compound	symmetry	system	method	density of states within about 0.4 eV of the Fermi energy [states/eV per atom]
triclinic PtLa$_6$Se$_3$S$_2$	#2	-	BEEF-vdW	0.718
tetragonal RuTaBaAs$_2$	#119	Ga substituting for As, 1 in 10	r2SCAN	0.441